## MnPt$_2$Zn$_8$ (Immm, no. 71), (0 1 0) surface, d$_{slab}$ = 10.5 Å
SOGGA results
remark: not the ground state
magnetic moment per atom: 0.32 μB/atom

## PtNi3 (R-3m), (10-10) surface, 6.0 Å film
BEEF-vdW results
magnetic moment per atom: 0.64 μB/atom

## CoNi (P$\bar{6}$m2, no. 187), (11$\bar{2}$0) surface, d$_{slab}$ = 6.1 Å
BEEF-vdW results
magnetic moment per atom: 1.25 μB/atom

## CsUAuTe$_3$ (Cmcm, no. 63)
r2SCAN results
magnetic moment per atom: 0.33 μB/atom

## Mo$_3$FeS$_4$ (P$\bar{1}$, no. 2)
PBEsol results
magnetic moment per atom: 0.43 μB/atom

## Mn$_2$Ga$_2$Sn (P$\bar{3}$m1, no. 164), (0001) surface, d$_{slab}$ = 5.0 Å
optPBE-vdW results
magnetic moment per atom: 1.43 μB/atom

## CrPt$_5$ (P4/mmm, no. 123), (1 1 0) surface, d$_{slab}$ = 7.7 Å
HSE06 results
remark: doubtful: the cells may differ in a second way, such as a distortion that only some of them made, so their differences needn't come from the stated change
magnetic moment per atom: 0.31 μB/atom

## CoPt3 (P4/mmm), (110) surface, 5.8 Å film
LDA results
magnetic moment per atom: 0.71 μB/atom

## Co$_5$Si (P4/mmm, no. 123), (1 0 1) surface, d$_{slab}$ = 9.9 Å
HSE06 results
remark: doubtful: the cells may be in different spin or electronic states, so their differences needn't come from the stated change
magnetic moment per atom: 1.43 μB/atom

## ErAu$_4$ (I4/m, no. 87), (1 0 1) surface, d$_{slab}$ = 3.5 Å
LDA results
magnetic moment per atom: 0.49 μB/atom

## Sr$_2$Fe$_2$OSe$_2$F$_2$ (I4/mmm, no. 139)
HSEsol results
magnetic moment per atom: 0.89 μB/atom

## Zr$_6$CuAs$_2$, (10$\bar{1}$0) slab, approximately 13 Å thick, indexed in the ordered unit cell, with Nb on the outermost Zr sites
PBEsol results
remark: doubtful
magnetic moment per atom: 0.12 μB/atom

## CrPd$_2$Au (P4/mmm, no. 123)
HISS results
remark: doubtful: the run may have ended in a false, metastable or unconverged electronic or spin state
magnetic moment per atom: 1.08 μB/atom

## FeCo$_2$Pt (P4mm, no. 99), (1 1 0) surface, d$_{slab}$ = 5.6 Å
HSE06 results
magnetic moment per atom: 1.88 μB/atom

## IrCo$_3$Ni (R3m, no. 160), (11$\bar{2}$0) surface, d$_{slab}$ = 3.8 Å
r2SCAN results
magnetic moment per atom: 1.41 μB/atom

## InNiO$_3$ (Pnma, no. 62), (0 0 1) surface, d$_{slab}$ = 7.6 Å
PBEsol results
magnetic moment per atom: 0.08 μB/atom

## PdNi$_5$ (P$\bar{3}$m1, no. 164), (11$\bar{2}$0) surface, d$_{slab}$ = 7.6 Å
r²SCAN+rVV10 results
magnetic moment per atom: 0.68 μB/atom

## Fe10Si, (100) film, about 10 Å thick
PBEsol results
magnetic moment per atom: 2.11 μB/atom

## Co$_2$PtPd (P4/nmm, no. 129), (1 0 0) surface, d$_{slab}$ = 5.3 Å
HSE06 results
magnetic moment per atom: 1.28 μB/atom

## Fe$_3$Co$_2$ (P4/mmm, no. 123), (1 1 0) surface, d$_{slab}$ = 4.0 Å
PBEsol results
magnetic moment per atom: 2.32 μB/atom

## Co5Ga4Al (P4/mmm), (101) surface, 11.1 Å film
r2SCAN results
remark: doubtful
magnetic moment per atom: 0.20 μB/atom

## Co10CuNi (Cm)
OFR2 results
magnetic moment per atom: 1.43 μB/atom

## LaCoSb$_2$ (P4/nmm, no. 129), (1 0 0) surface, d$_{slab}$ = 6.5 Å
r2SCAN results
magnetic moment per atom: 0.50 μB/atom

## CdCo$_2$F$_6$ (P$\bar{3}$1m, no. 162), (10$\bar{1}$0) surface, d$_{slab}$ = 13.4 Å
HSEsol results
magnetic moment per atom: 0.67 μB/atom